Q: What does GGA-PBEsol give for NaCuCr2F8 (space group Immm) (remark: doubtful: the gap is so narrow that the bands may be crossed or inverted)?
A: The calculated energy band gap is 0.02 eV.

Q: What does r²SCAN give for Sr2RuTaO6 (space group P4/mmm)?
A: The calculated energy band gap is 0.00 eV.

Task: estimate the r2SCAN+rVV10 result for ordered MoS0.5Se0.5Te (space group P3m1).
Answer: calculated energy band gap 0.24 eV

Task: estimate the GGA-PBEsol result for LuSc2N3 (space group P-3m1).
Answer: calculated energy band gap 0.00 eV

Q: What does r2SCANh give for Ba3HfTi2O9 (space group P4mm) (-3% uniaxial strain along [001], other dimensions held)?
A: The calculated energy band gap is 2.94 eV.

Task: estimate the r²SCAN result for α-quartz SiO2 (+1% biaxial strain in the (0001) plane).
Answer: calculated energy band gap 6.42 eV
When unstrained SiO2 (quartz, P3121) is measured, the band gap is 9.0 eV (approximate).

Q: What does GGA-PBE give for GeSi2O6 (space group C2) (-2.25% biaxial strain in the (100) plane, other dimensions held)?
A: The calculated energy band gap is 4.48 eV.

Q: What does GGA-PBE give for Ti3SeS2 (space group P-6m2) (-0.5% uniaxial strain along [0001])?
A: The calculated energy band gap is 0.00 eV.

Q: What does LDA (VWN) give for ordered In0.5Al0.5P0.5Sb0.5 (space group Pmm2) (+2% biaxial strain in the (001) plane) (remark: doubtful: the gap is so narrow that the bands may be crossed or inverted)?
A: The calculated energy band gap is 0.12 eV.

Q: What does HSEsol give for LuBO3 (space group Pnma) (at 3 GPa)?
A: The calculated energy band gap is 6.56 eV.

Task: estimate the PBE+D3(BJ) result for Ti2CO2 (space group I-4m2).
Answer: calculated energy band gap 0.91 eV

Task: estimate the PBE0@PBE result for ordered Ba0.5Sr0.5ZrO3 (space group Cmmm).
Answer: calculated energy band gap 5.74 eV